Computed values

compound & system & theory & remark & thermodynamically stable charge state for E_F at the GaN valence band maximum [e] & stable charge state at the CBM of GaN [e] \\
\hline
Si dangling bond with three N back-bonds plus an added S atom near the interface between Si3N4 and the polar faces of GaN & 1.0 Å from the N-face GaN (000-1) interface (interface 2) into the amorphous Si3N4 & TASK & one site in one model; shallow levels aren't counted; a lower structure may be missing; the passivant also bonds to other atoms; its rebonding leaves an atom further out short of a bond & 1 & -1 \\
(V_O + H) near the interface of polar-oriented GaN with overlying SiO2 & 1.2 Å from the Ga-face GaN (0001) interface (interface 1) into the amorphous SiO2 & HISS & one site in one model; shallow levels aren't counted; the passivant doesn't stay bonded at the defect; includes a wider rearrangement of the stack & 3 & -1 \\
O vacancy with added H near the Al2O3/GaN(0001) interface & 1.1 Å from the Ga-face GaN (0001) interface (interface 1) into the amorphous Al2O3 & HISS & one site in one model; shallow levels aren't counted; the passivant doesn't stay bonded at the defect; includes a wider rearrangement of the stack; its depth differs with its charge & 3 & -1 \\